{"formula": "Cs4I3Br", "sg": "Im-3m", "case": "at 6 GPa", "xc": "PBEsol", "calculated min. direct gap [eV]": 3.676}
{"formula": "GeSi5N8", "sg": "Pm", "case": "biaxially strained by -1.5% in the (010) plane", "xc": "GFN1-xTB (tight binding)", "calculated min. direct gap [eV]": 4.497}
{"formula": "LaScY2O6", "sg": "P3m1", "xc": "LAK", "calculated min. direct gap [eV]": 4.459}
{"formula": "Hg2Zn6S7Se", "sg": "P3m1", "case": "biaxially strained by +1% in the (11-20) plane", "xc": "HSE06@PBE", "calculated min. direct gap [eV]": 1.588}
{"formula": "cristobalite-type BPO4", "sg": "I-4", "xc": "revTPSS", "calculated min. direct gap [eV]": 8.027}
{"formula": "Sc3NO3", "sg": "R-3m", "xc": "r2SCAN", "calculated min. direct gap [eV]": 2.320}
{"formula": "CaCuF3", "sg": "P2/m", "xc": "HSE06+D3(BJ)", "calculated min. direct gap [eV]": 4.557}
{"formula": "thallium monoiodide", "sg": "Fm-3m", "xc": "GW (G0W0 from PBE)", "calculated min. direct gap [eV]": 3.322, "measured": "TlI (Cmcm): band gap 2.8 eV"}
{"formula": "HfZr3O8", "sg": "P1", "case": "-4.5% biaxial strain in the (001) plane, other dimensions held", "xc": "PBE", "calculated min. direct gap [eV]": 4.215}
{"formula": "GeZrO3", "sg": "Amm2", "xc": "HSE06@PBE", "calculated min. direct gap [eV]": 4.241}
{"formula": "CdSbS2Br", "sg": "C2/m", "case": "ε = +3% along [100], all other strain components zero", "xc": "HSE06@PBE", "calculated min. direct gap [eV]": 2.287}
{"formula": "CuPt-ordered InGaP2", "case": "at 4.5 GPa", "xc": "WC", "calculated min. direct gap [eV]": 0.926, "measured": "InGaP2 (CuPt-ordered, R3m) at ambient pressure: band gap 1.8 eV (298 K, spontaneously ordered sample, approximate value)"}